A Zn atom (bonded to 4 O; 3.78 Å from the defect) at an O vacancy (charge 0; the missing O was bonded to 3 In and 1 Ga; nearest metals In at 2.0 Å, Ga at 2.0 Å, In at 2.2 Å, In at 2.5 Å and Zn at 3.5 Å) in amorphous InGaZnO4 of low density (4.75 g/cm³) was studied in LAK on r2SCAN geometries (remark: such values missed their lab check; a learned potential made the glass), where its ⁶⁷Zn C_Q equals 30.8 MHz.